Formula, Space group, System, Method, Average volume per atom [Å³/atom]
InGaSSe2, Cc, -1% biaxial strain in the (010) plane, PET-MAD-S 1.6 (machine-learned potential), 26.0